Computed values

formula  case  method  remark  result
reaction Cu(hfac)(cod)* → Cu(cyclo[CCH2CH2CHCHCH2CH2CH])(hfac)* + H* on Al-terminated θ-CuAl2(001) precovered with 13.7 H per nm²  1.83 nm² cell, cod: 1,5-cyclooctadiene, hfac: hexafluoroacetylacetonate  harmonic transition-state theory on r2SCAN+rVV10//rev-vdW-DF2  the same calculation in rev-vdW-DF2 missed its lab check on clean surfaces' barriers; the barrier may be too high, as the path starts above the reactants' lowest state; the surface itself rearranges; the layer rearranges into a higher form than its reference, and a lower one may exist; may include a further rebuilding of the surface; a lower path, on which other bonds change too, may exist; any barrier to entering the layer is left out; may be too fast, as any rise to the separated fragments isn't counted  log10 of the reactive uptake coefficient at 300 °C, excluding site blocking by the layer -3.2
hydroxylated wurtzite ZnO(0001) with a bridging OH density of 5.6 × 10¹⁴ cm⁻²  surface O atom (bonded to H and Zn, and to Hf of the adsorbate; donating an H bond to O; 0.5 Å above the adsorbate-free surface's top heavy atom; one of 2 alike) beside intact adsorbed HfCp(NMe2)3, surface coverage 0.92 nm⁻²  r2SCAN+rVV10  the slab has an unscreened polarization field; partly dissociated, with a bond stretched by over 18%; a bond of the surface opens  bond length d(O-H) 0.98 angstrom; bond length d(O-Zn) 1.96 angstrom; bond length between surface O and adsorbate Hf 2.17 angstrom; r(H···O) as hydrogen-bond donor 1.87 angstrom
amorphous oxide with a metal composition of In:Ga:Zn = 1:2:1  Ga atom (bonded to 5 O; 2.56 Å from the defect) at an O vacancy (charge 0; the missing O was bonded to 1 In and 3 Ga; nearest metals Ga at 1.4 Å, In at 2.0 Å, Ga at 2.3 Å, Ga at 2.6 Å and Ga at 3.5 Å)  LAK on r2SCAN geometries  such values missed their lab check; a learned potential made the glass  ⁷¹Ga quadrupolar coupling constant C_Q 14.5 MHz
interfacial Ag in the Rh(111)/Ta-TaN(0001) coincidence interface (Ta-terminated TaN, WC structure type)  area per solute 1.00 nm², supercell with 16:13 surface cells, rotation angle 13.9°, in-plane strains in TaN of 1.5% and 1.5%  DFT (PBEsol)  the same calculation in r2SCAN missed its lab check; an idealized interface, with no sites tried inside the TaN; the conductor would break within itself first  Rice-Wang embrittlement energy per solute atom, signed negative for embrittlers and positive for cohesion enhancers, solute ending up on the Rh fracture surface -0.79 eV